H at the Σ3(110) twist GB in bcc Mo, interstitial dopant, areal concentration 1.19×10¹⁸ m⁻²
functional: LAK + Landauer transport
remark: the same calculation in r2SCAN missed its lab check on pure metals' clean boundaries; may not be converged
ΔRA relative to the clean boundary: 0.020 fΩ m²
specific resistance (resistance × area): 0.811 fΩ m²
mean electron reflection probability: 47.4 %
Landauer conductance per unit area: 0.5846 ×10¹⁵ S/m²

N at the Σ13 (320)[001] symmetric tilt grain boundary in fcc Cu, interstitial, 1.45 solute atoms per nm²
functional: r2SCAN + Landauer transport
remark: this method missed its lab check on pure metals' clean boundaries; may not be converged
ΔRA relative to the clean boundary: 0.234 fΩ m²
specific resistance (resistance × area): 0.352 fΩ m²
mean electron reflection probability: 29.1 %
Landauer conductance per unit area: 0.8264 ×10¹⁵ S/m²

Co_Ru at the Σ5(310)[001] STGB in RuAl (CsCl structure), solute coverage 1.18 atoms/nm²
functional: r2SCAN + Landauer transport
remark: this method missed its lab check on pure metals' clean boundaries; what a magnetic solute adds depends strongly on the functional; may not be converged
ΔRA relative to the clean boundary: -0.21 fΩ m²
specific resistance (resistance × area): 2.19 fΩ m²
mean electron reflection probability: 74.1 %
Landauer conductance per unit area: 0.3388 ×10¹⁵ S/m²

Cu substituting for Ni at the (110) twin boundary in MnP-type NiSi, 1.47 solute atoms per nm²
functional: r2SCAN + Landauer transport
remark: this method missed its lab check on pure metals' clean boundaries; may not be converged
ΔRA relative to the clean boundary: -0.040 fΩ m²
specific resistance (resistance × area): 1.13 fΩ m²
mean electron reflection probability: 40.6 %
Landauer conductance per unit area: 0.3597 ×10¹⁵ S/m²

Σ5 (310)[001] symmetrical tilt grain boundary of CsCl-type NiAl with interstitial fluorine, solute coverage 1.29 atoms/nm²
functional: PBEsol + Landauer transport
remark: the same calculation in r2SCAN missed its lab check on pure metals' clean boundaries
ΔRA relative to the clean boundary: 0.083 fΩ m²
specific resistance (resistance × area): 0.639 fΩ m²
mean electron reflection probability: 39.1 %
Landauer conductance per unit area: 0.6126 ×10¹⁵ S/m²

P-doped (21-31) twin boundary in hcp Ru, interstitial dopant, areal concentration 1.07×10¹⁸ m⁻²
functional: PBEsol + Landauer transport
remark: the same calculation in r2SCAN missed its lab check on pure metals' clean boundaries; may not be converged
ΔRA relative to the clean boundary: 0.003 fΩ m²
specific resistance (resistance × area): 0.770 fΩ m²
mean electron reflection probability: 53.8 %
Landauer conductance per unit area: 0.6982 ×10¹⁵ S/m²

Al impurity at the fcc Ir Σ9 (221)[1-10] symmetric tilt GB, substitutional at Ir site, 2.25 solute atoms/nm²
functional: PBEsol+SOC + Landauer transport
remark: the same calculation in r2SCAN missed its lab check on pure metals' clean boundaries; may not be converged
ΔRA relative to the clean boundary: 0.173 fΩ m²
specific resistance (resistance × area): 0.845 fΩ m²
mean electron reflection probability: 61.3 %
Landauer conductance per unit area: 0.7252 ×10¹⁵ S/m²

Si_Sc substitution at the Σ5 (210)[001] STGB in Cu3Au-type Al3Sc, solute coverage 2.68 atoms/nm²
functional: LAK + Landauer transport
remark: the same calculation in r2SCAN missed its lab check on pure metals' clean boundaries; may not be converged
ΔRA relative to the clean boundary: 0.42 fΩ m²
specific resistance (resistance × area): 1.98 fΩ m²
mean electron reflection probability: 53.3 %
Landauer conductance per unit area: 0.2683 ×10¹⁵ S/m²

Sc at the symmetric Σ11 (113)[1-10] tilt GB in face-centered cubic Rh, substitutional at Rh site, 1.19 solute atoms/nm²
functional: PBEsol + Landauer transport
remark: the same calculation in r2SCAN missed its lab check on pure metals' clean boundaries; may not be converged
ΔRA relative to the clean boundary: 0.067 fΩ m²
specific resistance (resistance × area): 0.269 fΩ m²
mean electron reflection probability: 38.7 %
Landauer conductance per unit area: 1.440 ×10¹⁵ S/m²

Cl substituting for Si at the Σ3 (112)[1-10] symmetric tilt grain boundary in fluorite CoSi2, solute coverage 2.89 atoms/nm²
functional: PBEsol + Landauer transport
remark: the same calculation in r2SCAN missed its lab check on pure metals' clean boundaries; the solute changed the boundary's structure; may not be converged
ΔRA relative to the clean boundary: 0.080 fΩ m²
specific resistance (resistance × area): 1.68 fΩ m²
mean electron reflection probability: 57.9 %
Landauer conductance per unit area: 0.3439 ×10¹⁵ S/m²

Cl substituting for Al at the (211) twin boundary in θ-CuAl2, 1.36 solute atoms per nm²
functional: PBEsol + Landauer transport
remark: the same calculation in r2SCAN missed its lab check on pure metals' clean boundaries; may include another fault beside the boundary; may not be converged
ΔRA relative to the clean boundary: 0.063 fΩ m²
specific resistance (resistance × area): 0.929 fΩ m²
mean electron reflection probability: 47.9 %
Landauer conductance per unit area: 0.5148 ×10¹⁵ S/m²

interstitial O at the asymmetric 52.2° grain boundary (3 -4 0)/(2 -11 10) (Σ75) in bcc W, site ranked 2 of 117 from the most stable by a learned potential, 0.66 solute atoms per nm²
functional: PBEsol + Landauer transport
remark: the same calculation in r2SCAN missed its lab check on pure metals' clean boundaries
ΔRA relative to the clean boundary: 0.030 fΩ m²
specific resistance (resistance × area): 1.51 fΩ m²
mean electron reflection probability for incidence from the (3 -4 0) grain: 57.1 %
mean electron reflection probability for incidence from the (2 -11 10) grain: 57.7 %
Landauer conductance per unit area: 0.3807 ×10¹⁵ S/m²